Computed values

r²SCAN+D3(BJ)-ATM+SOC run on tetragonal Sc3ZnAl2 in No. 123 finished: density of states within about 0.4 eV of the Fermi level = 0.502 states/eV per atom
DFT (LDA) run on chalcopyrite ZnSiSb2, (110) slab, 8.5 Å thick finished: ionization energy = 4.84 eV